DFT results

1. CdMn<sub>2</sub>Te<sub>3</sub> (P-3m1): SevenNet-l3i5 (machine-learned potential) energy of formation -0.18 eV per atom